the (100) Ni₅Pd₂Pt₂ surface in C2/m (slab thickness = 15.6 Å) was studied in HISS (remark: doubtful: it includes the strain energy of another functional's geometry), where its surface energy per unit area equals 1.44 J m-2.
Within hybrid DFT (HSE06), dicopper tin trisulfide in Fdd2 (remark: doubtful: it includes the strain energy of another functional's geometry) is found to have an E_f of -0.43 eV atom⁻¹. As measured, Cu2SnS3 (phase not stated) has a formation enthalpy of -263.79 kJ/mol (298 K, from measured reaction enthalpy plus reference data).
Within hybrid DFT (HSE06), Cu_Pt⁰ (site 2 of 4) in Cu₄Pt₇ in P1̄ (33-atom supercell) is found to have a N(E) within ~0.4 eV of EF of 0.543 states/eV per atom.
AlInCu₂Se₄ in I4̄2m was studied in DFT (PBEsol), where its calculated energy separation between the highest filled and lowest empty states equals 0.054 eV.
Within DFT (r2SCAN), Li substituting for Al in θ-Al2Cu in I4/mcm (3.12% Li) is found to have a N(E) within ~0.4 eV of EF of 0.311 states/eV per atom.
the (112̄0) CuBa surface in R3̄m (slab thickness = 4.4 Å) was studied in DFT (r2SCAN), where its surface energy per unit area equals 0.53 J m-2.
the (110) NiMn₂Cr surface in Fm3̄m (slab thickness = 8.0 Å) was studied in DFT (PBEsol) (remark: doubtful), where its surface energy per unit area equals 2.42 J m-2.
Ni substituting for Co in WCo in P63/mmc (1 in 18) was studied in DFT (PBEsol), where its substitution energy E_sub equals 0.12 eV.
Within TASK, the (100) AgRaSF surface in P4/nmm (slab thickness = 8.6 Å) is found to have a calculated minimum direct band gap of 2.717 eV.
The (110) surface of CaYAgAl in F-43m (7.7 Å film) was studied in hybrid DFT (HSE06), where its N(E) within ~0.2 eV of EF equals 0.541 states/eV per atom.
the (001) alpha-tantalum metal surface (slab thickness = 14.8 Å) was studied in r2SCAN+SOC, where its N(E) within ~0.2 eV of EF equals 0.981 states/eV per atom.
Within DFT (PBEsol), Zn substituting for Al (next to 12 Sc) in Sc5Al3 in C2/m (1 in 12) (remark: doubtful: it relaxed to a cell whose proportions differ from the given one's by over 8%) is found to have a substitution energy E_sub of 0.58 eV.